Calculated properties

Crystal & Space group & System & Theory & Remark & Result \\
\hline
zinc-blende GaAs & F-43m & interstitial Ti, charge +1, spin 3/2, about Td symmetry, nucleus: Ga with 4 As at 2.45 to 2.46 Å, 6.21 Å from the atom with the most spin, mean of 12 alike & PBEsol on HSE06 geometries & the isotropic part lacks core polarization & isotropic ⁶⁹Ga hyperfine coupling a 4.45 MHz; axial ⁶⁹Ga hyperfine coupling b (A∥ = a + 2b) 0.14 MHz \\
monoclinic ZrO2, space group P21/c, doped with indium (6.25% of cation sites) and containing 1.56% compensating oxygen vacancies & - & clamped to the polar phase's (001) plane at 0% biaxial strain, in its own lowest orientation, one quasi-random Zr30In2O63 cell & r²SCAN+rVV10 & - & mean Bader charge of In 2.00 e \\